In2 Mo1 O8 Te1 in Cmmm / MACE-MPA-0 (machine-learned potential) / min. optical phonon freq. at Γ (imag. as negative) 106.7 cm⁻¹
La4YAu5 in P4/mmm / PBEsol / min. optical phonon freq. at Γ (imag. as negative) 22.84 cm⁻¹
Ba1 Mn1 O6 Pt1 in P312 / CHGNet 0.3.0 (machine-learned potential) / min. optical phonon freq. at Γ (imag. as negative) 63.23 cm⁻¹
ordered Sc0.8Ga0.2N in Immm / MACE-MPA-0+D3(BJ) (machine-learned potential) / min. optical phonon freq. at Γ (imag. as negative) 57.74 cm⁻¹
Ca4PtAu in C2/c / SevenNet-0 (machine-learned potential) / min. optical phonon freq. at Γ (imag. as negative) -46.84 cm⁻¹
Cd1 Pb4 S5 in I4 / PET-OMat-S (machine-learned potential) / min. optical phonon freq. at Γ (imag. as negative) 39.34 cm⁻¹
La1 P1 Te1 in Pnma / SevenNet-l3i5 (machine-learned potential) / min. optical phonon freq. at Γ (imag. as negative) 36.22 cm⁻¹
B1 La1 S3 in P2_1/m / PBEsol / min. optical phonon freq. at Γ (imag. as negative) 32.27 cm⁻¹
RuCo4Al5 in P4/mmm / PET-OMat-S (machine-learned potential) / min. optical phonon freq. at Γ (imag. as negative) 96.24 cm⁻¹
Mg2 P1 Ru2 in P4/mbm / PBEsol / min. optical phonon freq. at Γ (imag. as negative) 95.21 cm⁻¹
LaBiTe in Pnma / PBEsol / min. optical phonon freq. at Γ (imag. as negative) 41.54 cm⁻¹
Pb3 S1 Sn2 Te4 in R3m / PBEsol / min. optical phonon freq. at Γ (imag. as negative) 25.38 cm⁻¹